InGaZnO4 (amorphous), O atom (bonded to 2 In, 1 Ga and 1 Zn; 3.16 Å from the defect) at an O vacancy (charge +2; the missing O was bonded to 2 In, 1 Ga and 1 Zn; nearest metals Ga at 2.1 Å, In at 2.4 Å, Zn at 2.6 Å, In at 2.8 Å and Zn at 3.2 Å)
functional: r2SCAN
remark: not checked against measurements; a learned potential made the glass; includes a lasting rearrangement of the glass; without the cell's charged background, about 0.2 eV higher per unit of positive charge; with the core hole its sign may differ
initial-state O 1s binding energy relative to the average for oxygen in the defect-free film: 0.50 eV
O 1s BE shift (initial state only, same atom, defective minus pristine): 0.15 eV